Calculated properties

[Zr(C2H4NO2)(OH)3(H2O)] dissolved in water, octahedral, singlet, ligand bound by 1 O on N and 1 carbonyl O, protonated at amide N; ligand, in any protonation state: acetohydroxamate by B3LYP-D4/C-PCM with 12 explicit outer waters => mean bond length from Zr to the ligand's O on N 2.211 Å, mean bond length from Zr to the ligand's carbonyl O 2.233 Å, average Zr–O(hydroxide) bond length 2.018 Å, mean bond length ⟨Zr–Ow⟩ 2.328 Å, count of donated hydrogen bonds to outer-sphere water 5, count of accepted hydrogen bonds from outer-sphere water 4